Simulation summary

r2SCAN shifted to the HSE06 gap run on AtMnO6Rb [P312] finished: theoretical absorption onset relative to the band gap = 0.10 eV, direct absorption edge (α = 10 μm⁻¹) = 3.18 eV, direct optical absorption coefficient α at λ = 589 nm = 0.00 per μm, theoretical maximum power conversion efficiency of a 0.5 μm thick solar cell from direct absorption = 8.8 %
r2SCAN shifted to the HSE06 gap run on AgF6HgIn [P42nm] finished: theoretical absorption onset relative to the band gap = 0.53 eV, direct absorption edge (α = 10 μm⁻¹) = 5.79 eV, direct optical absorption coefficient α at λ = 589 nm = 0.00 per μm, theoretical maximum power conversion efficiency of a 0.5 μm thick solar cell from direct absorption = 8.8 %
r2SCAN shifted to the HSE06 gap run on CuInPuS3 [Cmcm] finished: theoretical absorption onset relative to the band gap = 0.69 eV, direct absorption edge (α = 10 μm⁻¹) = 1.41 eV, direct optical absorption coefficient α at λ = 589 nm = 24 per μm, theoretical maximum power conversion efficiency of a 0.5 μm thick solar cell from direct absorption = 10.8 %
r2SCAN+rVV10 shifted to the HSE06 gap run on HoPuRb2Te4 [P2/m] (remark: 4f levels left out) finished: theoretical absorption onset relative to the band gap = 0.22 eV, direct absorption edge (α = 10 μm⁻¹) = 3.12 eV, direct optical absorption coefficient α at λ = 589 nm = 0.42 per μm, theoretical maximum power conversion efficiency of a 0.5 μm thick solar cell from direct absorption = 15.0 %